formula, space group, system, theory, remark, result
ZrNbCN, P4mm, 4 + 4 superlattice, DFT-PBEsol, -, formation energy from the elements -1.19 eV atom⁻¹
Al2SbAs, "P-4m2, no. 115", (1+1) SL, DFT-PBEsol, -, hole effective mass (harmonic mean over directions) 0.183 m₀; arithmetic mean of the Voigt and Reuss shear moduli 33.17 GPa; isotropic Young's modulus in the Voigt–Reuss–Hill (VRH) scheme 84.37 GPa
WS2, -, "2D form, bilayer, parallel stacking, S over S", HSE06@PBE, -, computed electronic band gap 2.21 eV
K2SnGeSb2, P3m1, 1 + 1 superlattice, DFT (LDA), -, computed electronic band gap 0.21 eV
TaNb5C3N3, P31m, 1 + 1 superlattice, DFT-PBE, -, density of electronic states g(E) within roughly 0.4 eV on either side of the Fermi level 0.401 states/eV per atom
MgCl2, -, sheet, PBE+D3(BJ), -, electron affinity (EA) 2.17 eV
Cd2Hg2Zn2Se3S3, "Pc, no. 7", (2+2) SL, PET-OMat-S (machine-learned potential), -, mean atomic volume 26.1 Å³ per atom
BiSbSe2Te, -, "2D form, 2L, parallel, top-layer Se over bottom-layer Te", DFT (LDA), -, interlayer binding energy Eb of the two sheets 0.326 J/m^2
Sb2SeTe2, -, "2D form, 2L, parallel, top-layer Te over bottom-layer Se", MACE-MPA-0+D3(BJ) (machine-learned potential), -, interlayer binding energy Eb of the two sheets 0.268 J/m^2
Al2SeS, -, "2D form, 2L, parallel, top-layer Se over bottom-layer Al", PW91, doubtful, E_vac − E_VBM 5.89 eV
Ta2Nb2Si3Ge, "Pm, no. 6", -, DFT (LDA), -, density of electronic states g(E) within roughly 0.4 eV on either side of the Fermi level 0.435 states/eV per atom
MoTe2, -, 2D form, DFT (LDA), -, electron affinity (EA) 4.00 eV
MoWS3Se, "P3m1, no. 156", (2+2) SL, PET-OMat-S+D3(BJ) (machine-learned potential), -, mean atomic volume 18.1 Å³ per atom
Pb2GeSn, "P3m1, no. 156", -, DFT (r2SCAN), -, lattice constant a 4.607 Å; unit cell dimension c 7.647 Å; density ρ 7.157 g/cm³; nearest-neighbor distance averaged over all atoms 2.755 Å; mean nearest-neighbour (NN) distance of germanium for a coordination number of 4 2.766 Å
Mn2Cd2AsPI2, P3m1, 1 + 1 superlattice, DFT-PBE, -, density of electronic states g(E) within roughly 0.4 eV on either side of the Fermi level 0.426 states/eV per atom; degree of spin polarisation around EF -9.16 %; highest spin moment of any atom 3.942 μB
PdAuCu2Sn4, "P2/m, no. 10", (1+1) SL, DFT-PBEsol, -, mean atomic volume 19.7 Å³ per atom